Calculated properties

Within DFT (r2SCAN), Ho2Cu2In (#127) is found to have an E_form of -0.46 eV atom⁻¹.